cubic Cu5Sr [F-43m] was studied in MS-B86bl, where its DOS near EF (about ±0.4 eV) equals 0.484 states/eV per atom.
Within GFN1-xTB (tight binding), trigonal Ti2W2S7Se [P3m1] ((0001) in-plane biaxial strain of +3%) (remark: doubtful: it relaxed to a cell whose proportions differ from the given one's by over 8%) is found to have a DOS near EF (about ±0.4 eV) of 0.582 states/eV per atom, an elastic strain energy of 17.95 meV per atom and a direction-averaged in-plane stress σip (positive for tension) of 5.221 GPa.